{"compound": "GdCu₂Sn₂", "space_group": "P4/nmm, #129", "method": "r2SCAN", "net magnetic moment μ [μB/atom]": 0.00}
{"compound": "AgMn₂Se₄", "space_group": "Fd3̄m, #227", "method": "r2SCAN", "net magnetic moment μ [μB/atom]": 1.00}
{"compound": "Rb₂SrPuBr₆", "space_group": "P2₁/c, #14", "method": "r2SCAN+U", "net magnetic moment μ [μB/atom]": 0.60}
{"compound": "FeV2(PO4)3", "space_group": "P-1", "method": "r2SCAN+U", "net magnetic moment μ [μB/atom]": 0.39}